Computed values

Task: estimate the r2SCAN meta-GGA result for Sr2ZnO3 (space group #44).
Answer: E_f -2.45 eV/atom